Simulation summary

[r²SCAN+rVV10] non-crystalline Si:H (12 at.% H, ρ = 2.281 g/cm³) (remark: a learned potential made the glass): specific heat capacity in the harmonic approximation at 500 K = 0.880 J/(g K), specific heat capacity in the harmonic approximation at 600 K = 0.908 J/(g K)